formation of TiSi(s), 2 C6H6(g) and 4 HCl(g) from Ti(C6H6)2(g), SiCl4(g) and 2 H2(g); rev-vdW-DF2 (remark: this method missed its lab check, putting depositions too far uphill); electronic reaction energy 1.52 eV; reaction free energy with each gas at 1 bar (200 °C) 0.10 eV; reaction free energy with each gas at 1 bar (300 °C) -0.19 eV; reaction free energy with each gas at 1 bar (400 °C) -0.49 eV
pristine (010) facet of β-phase Ga2O3, surface Ga atom (bonded to 5 O; 1.6 Å below the adsorbate-free surface's top heavy atom) beside reacted SiH(NMe2)3 (split into C4H12N2Si (on Ga and O), H (on Ga) and C2H6N (on Ga)), 0.73 nm⁻² coverage; r²SCAN ΔSCF on r²SCAN+rVV10 geometries (remark: its lab check passed, but had no case like this; the surface is metastable, as it has a lower form; its calibration, in a metal, may not carry over; other products may be lower); core-level Ga 2p3/2 binding energy (from the vacuum level of the adsorbate-free surface, calibrated to one measured line) 1123.09 eV
α-cristobalite SiO2(101) slab with single (Q3) silanols at a coverage of 4.9 nm⁻², F atom (in a molecule with no bond to the surface; bonded to Br) of intact adsorbed BrF3, 0.61 nm⁻² coverage; PBEsol ΔSCF on r²SCAN+rVV10 geometries (remark: not checked against measurements; less sure, as electrons probably drifted into a level that the hole pulls down); core-level F 1s binding-energy shift (relative to F bonded to Br in gaseous BrF3, 1.74 Å from its heavy neighbour) -1.78 eV
α-GaN, nearest-neighbor Mg_Ga–F_i pair, net charge -1, electron spin 1/2, roughly Cs local symmetry; PBEsol on HSE06 geometries; net spin on all the F atoms 0.09 electrons; net spin on all the Ga atoms 0.01 electrons; net spin on all the Mg atoms 0.00 electrons; net spin on all the N atoms 0.90 electrons
clean InAs(110), etch step ClF3(g) → ClF2 (on 1 As and 1 In) + F (on 1 In) (ClF3 breaking its Cl-F bond), lateral cell size: 1.57 nm²; rev-vdW-DF2//r²SCAN+rVV10 (remark: not checked against measurements); reaction energy (from the separated reactants to the product) -3.70 eV
periclase (MgO), Cu_Mg, charge -1, atom: Mg with 6 O at 2.00 to 2.11 Å, 4.2 Å from the defect; DFT (r2SCAN); Bader charge of Mg (ground state) 1.67 e; change in the Bader charge of Mg (from the perfect crystal) 0.00 e
Al(dmap)Cl2 adsorbed on Al-terminated NiAl(100), dmap: 1-dimethylamino-2-propoxide; rev-vdW-DF2 (remark: this method missed its lab check); adsorption energy (negative if bound) -2.62 eV; formation energy (against Al(s), CH4(g), H2O(g), NH3(g), HCl(g) and H2(g)) -2.13 eV
single interstitial Bi atom in a-Ru37Ta37N26, relaxed from the largest voids, site-averaged; DFT (r2SCAN) (remark: a learned potential made the glass); Bader charge of Bi (at the easiest hop's saddle) -0.34 e; Bader volume of Bi (at the easiest hop's saddle) 24.4 Å³; magnetic moment of Bi (at the easiest hop's saddle) 0 μB; distance from Bi to its nearest atom (at the easiest hop's saddle) 2.61 Å
(CH3)3CNH2* → (CH3)3CNH* + H* on Mo(110) already carrying 1.7 × 10¹⁴ C6H6/cm², periodic surface cell of 1.75 square nanometres; r²SCAN+rVV10//rev-vdW-DF2 (remark: the same calculation in rev-vdW-DF2 missed its lab check on clean surfaces' barriers); activation barrier from the adsorbed reactant 0.70 eV
IrSi in Pnma, dissolved Co, rich limits set by the pure elements or spontaneous vacancies, ignoring other compounds; DFT (r2SCAN) (remark: not checked against measurements); equilibrium activation energy of diffusion as an interstitial, from its most stable site (Ir-rich) 2.50 eV; equilibrium activation energy of diffusion as an interstitial, from its most stable site (Si-rich) 3.96 eV
monoclinic (P21/c) HfO2 with Ho on 6.25% of the cation sites and compensating vacancies on 1.56% of the O sites, stress-free, one quasi-random Hf30Ho2O63 cell; r²SCAN+rVV10; monoclinic angle 99.3 degrees; volume per cation site 34.74 Å³
alpha-Al2O3, W_Al, spin-polarized, total moment 1 μB at charge state +2 and 2 μB at charge state +1; DFT (r2SCAN) (remark: a lower state was found); mass-weighted displacement ΔQ between the charge states (+2/+1) 1.16 amu^½ Å; largest displacement of an atom between the charge states (+2/+1) 0.13 Å